Computed values

ordered Mg$_{0.5}$Zn$_{0.5}$Se$_{2}$ [P2$_{1}$/c] was studied in DFT (r2SCAN), where its calculated least direct gap equals 1.66 eV.